With r2SCAN, we obtain for monoclinic Ag$_{3}$P$_{11}$ (Cm, No. 8) (-3% (001) biaxial strain) a hole mass (harmonic mean over directions) of 0.344 m_e, an energy relative to the unstrained cell of 15.29 meV/atom and a mean in-plane stress, positive in tension of -4.072 GPa.
With r2SCAN, we obtain for tetragonal WO$_{3}$ (P-42$_{1}$m, No. 113) (+1.5% (110) biaxial strain) (remark: doubtful) a hole mass (harmonic mean over directions) of 1.648 m_e.
With AM05, we obtain for CsHgTlCl6 (P312) (remark: doubtful) a hole mass (harmonic mean over directions) of 4.902 m_e.
With r2SCAN, we obtain for triclinic Mg$_{4}$Sn$_{3}$GeAs$_{8}$ (P1, No. 1) (uniaxial [001] strain of +1%) a hole mass (harmonic mean over directions) of 0.243 m_e, an energy relative to the unstrained cell of 0.530 meV/atom and a uniaxial stress, positive in tension of 0.653 GPa.
With r²SCAN+D3(BJ)+SOC, we obtain for C2Br3N (P21/c) (at 1.5 GPa) a hole mass (harmonic mean over directions) of 2.331 m_e.
With PBEsol+D3(BJ), we obtain for rhombohedral PbZn$_{5}$S$_{4}$Te$_{2}$ (R3, No. 146) a hole mass (harmonic mean over directions) of 0.494 m_e.
Calculations on trigonal GaAlPAs (P3m1, No. 156) (+1.5% (0001) biaxial strain) with MS2 yield a hole mass (harmonic mean over directions) of 0.221 m_e, an energy relative to the unstrained cell of 5.375 meV/atom and a mean in-plane stress, positive in tension of 2.687 GPa.
Calculations on NaScAg2Cl6 (R3) (at 6 GPa) with PBEsol (remark: doubtful: two programs disagree under PBEsol) yield a hole mass (harmonic mean over directions) of 2.581 m_e.